DFT results

formula  space group  system  theory  result  measured
trigonal Cd₃Hg₃SSe₅  P3m1, No. 156  -  HSE06  calculated smallest direct gap 0.546 eV  -
Ruddlesden-Popper ZrBa₂O₄  I4/mmm, No. 139  +1% [001] uniaxial strain  HSE06  calculated smallest direct gap 4.865 eV; median energy of the optical transitions 10.33 eV; energy relative to the unstrained cell 0.705 meV/atom; uniaxial stress, positive in tension 1.561 GPa  -
monoclinic AuIrS₄  P2/m, No. 10  ε_biax = +1.5% in the (001) plane  HSE06  calculated smallest direct gap 1.647 eV; hole mass (harmonic mean over directions) 0.684 m_e; energy relative to the unstrained cell 5.485 meV/atom; mean in-plane stress, positive in tension 3.033 GPa  -
tetragonal Mg₄Ca₄Si₃Ge  I4mm, No. 107  -  r²SCAN0  calculated smallest direct gap 1.256 eV  -
trigonal ordered SnTe₀.₂₅S₁.₇₅  P3m1, No. 156  ε_biax = +1.5% in the (0001) plane  GW (G0W0 from r²SCAN)  calculated smallest direct gap 1.787 eV  -
CdLi2SiTe4  I-42m  -  r²SCANh  calculated smallest direct gap 2.135 eV  -
triclinic C₇H₉NO₆S  P1̄, No. 2  -  r²SCAN+D4  calculated smallest direct gap 3.658 eV  -
orthorhombic BiSrF₅  Immm, No. 71  -  PBEsol  calculated smallest direct gap 3.899 eV  -
TlAsP2Te6  P21  -  MN15  calculated smallest direct gap 2.076 eV  -
CsHSb2MoO9  P21/c  -  DD-r²SCANH+SOC  calculated smallest direct gap 5.144 eV  -
C9H7N3OS  P-1  -  rVV10  calculated smallest direct gap 2.154 eV  -
Ga3AlTeSe3  P3m1  at 4 GPa  HSE06+D3  calculated smallest direct gap 1.556 eV; hole mass (harmonic mean over directions) 0.270 m_e  -
orthorhombic CuAlBaS₃  Cmcm, No. 63  -  mBEEF  calculated smallest direct gap 1.223 eV  -
Mg2Ti2Ir2InAl  P-4m2  -1% biaxial strain in the (001) plane  HSEsol  calculated smallest direct gap 1.499 eV; median energy of the optical transitions 3.203 eV  -
monoclinic C₅H₅NO₃S  P2₁/c, No. 14  -  r²SCAN+D3(BJ)  calculated smallest direct gap 3.138 eV  -
BaPbTi2O6  Amm2  +1.6% uniaxial strain along [010]  BLYP  calculated smallest direct gap 3.018 eV  -
monoclinic C₂₀H₁₄S₂  P2₁/c, No. 14  -  rVV10  calculated smallest direct gap 1.130 eV  -
Kr  P63/mmc  +1% uniaxial strain along [1-100]  TASK  calculated smallest direct gap 11.43 eV  unstrained Kr (solid, Fm-3m): band gap = 11.61 eV
carbon dioxide phase III  -  -  rVV10  calculated smallest direct gap 6.751 eV  -
orthorhombic Mg₄SSe₂Te  C222, No. 21  uniaxially strained by +1.6% along [001], zero transverse strain  PBEsol  calculated smallest direct gap 2.208 eV  -
tetragonal Cd₂OSe  P4/nmm, No. 129  -  HSE06  calculated smallest direct gap 0.949 eV  -
monoclinic Si₄H₈N₂S₂  C2/c, No. 15  -  evGW0@PBEsol  calculated smallest direct gap 5.490 eV  -
rhombohedral TaLaMg₂O₆  R3̄, No. 148  -  DD-RSH-CAM  calculated smallest direct gap 7.162 eV  -
triclinic InAlCs₂C₄O₁₂  P1̄, No. 2  -  GW (G0W0 from HSE06)  calculated smallest direct gap 7.426 eV  -
cesium silver indium chloride double perovskite  Fm3̄m, No. 225  -  HSE06  calculated smallest direct gap 2.259 eV  -
Mg2HgZnSe3S  Cm  at 1.5 GPa  HSE06  calculated smallest direct gap 2.311 eV; hole mass (harmonic mean over directions) 0.398 m_e  -
SrSnF6  R-3m  -  vdW-DF2  calculated smallest direct gap 4.125 eV  -
triclinic C₈H₅ClN₄  P1̄, No. 2  -  HSE06+D3(BJ)  calculated smallest direct gap 3.968 eV  -
tetragonal Lu₂KRbP₂O  I4mm, No. 107  -  HSE06  calculated smallest direct gap 1.026 eV  -
monoclinic C₇H₈S  P2₁, No. 4  ε_biax = +1.2% in the (010) plane  r²SCAN+D3(BJ)  calculated smallest direct gap 3.776 eV  -
monoclinic Hf₂ZrBaO₇  C2, No. 5  with the lattice vectors of BaZrTi₂O₇  DSH  calculated smallest direct gap 6.973 eV  -
InAl5P5Sb  Cm  -  evGW0@r²SCAN  calculated smallest direct gap 1.723 eV  -